DFT results

HSE predicts that Si incorporated on the As sublattice in SrZn2(AsO4)2 [No. 14] (Wyckoff 4e, x = 0.06, y = 0.08, z = 0.75) (remark: further charges may be stable) has a transition level above valence band (+1/0) of 0.62 eV, a transition level below conduction band (+1/0) of 4.46 eV, a transition level above valence band (0/-1) of 1.34 eV and a transition level below conduction band (0/-1) of 3.74 eV.

r2SCAN with HSE06 band edges gives F incorporated on the O sublattice in In3GaO6 [No. 206] (remark: further charges may be stable) a transition level above valence band (+1/0) of 2.72 eV and a transition level below conduction band (+1/0) of 0.02 eV.